Calculations on ThCr2Si2-type Co₂TlS₂ with DFT-r2SCAN yield a per-atom electron population of the occupied Tl(6s) states of 1.8, a centroid of the occupied Tl 6s PDOS (E_F = 0) of -5.32 eV, a per-atom electron population of the occupied Tl(6p) states of 1.0, a per-atom electron population of the occupied Co(3d) states of 7.6, a centroid of the occupied Co 3d PDOS (E_F = 0) of -2.59 eV and a per-atom electron population of the occupied S(3p) states of 4.8.
With DFT-r2SCAN, we obtain for Ir₃Ru₃V₂ in P6̄m2, No. 187 a per-atom electron population of the occupied V(3d) states of 3.8, a centroid of the occupied V 3d PDOS (E_F = 0) of -2.03 eV, a per-atom electron population of the occupied Ru(4d) states of 7.2, a centroid of the occupied Ru 4d PDOS (E_F = 0) of -2.83 eV, a per-atom electron population of the occupied Ir(5d) states of 7.8 and a centroid of the occupied Ir 5d PDOS (E_F = 0) of -3.69 eV.
Calculations on C₁₂H₇Br₂N in P2₁, No. 4 with r2SCAN+rVV10 yield a per-atom electron population of the occupied C(2p) states of 2.8, a C 2p-band center vs. VBM (occupied states) of -5.17 eV, a per-atom electron population of the occupied H(1s) states of 0.7, a H 1s-band center vs. VBM (occupied states) of -6.55 eV, a per-atom electron population of the occupied N(2p) states of 3.6 and a N 2p-band center vs. VBM (occupied states) of -6.29 eV.
With r2SCAN+rVV10, we obtain for Au2S in P4/nmm a per-atom electron population of the occupied Au(5d) states of 9.6, a centroid of the occupied Au 5d PDOS (E_F = 0) of -4.05 eV, a per-atom electron population of the occupied S(3p) states of 4.6 and a centroid of the occupied S 3p PDOS (E_F = 0) of -4.64 eV.